Computed values

compound & symmetry & functional & volume correction ΔV/V from AFQMC [%] \\
\hline
trigonal calcium magnesium phosphide CaMg2P2 & P-3m1, No. 164 & AFQMC on the volume (against r2SCAN+rVV10) & 0.1 \\
monoclinic CsSbO2 & C2/c, No. 15 & AFQMC on the volume (against r2SCAN) & -4.1 \\
Sr2OTe & P4/nmm & AFQMC on the volume (against r2SCAN) & -1.0 \\
orthorhombic zirconium tin oxide ZrSnO4 & Cmmm, No. 65 & AFQMC on the volume (against r2SCAN) & -1.3 \\